Ga2Al3N5 in R3m by rev-vdW-DF2 => hole mass (harmonic mean over directions) 0.636 m_e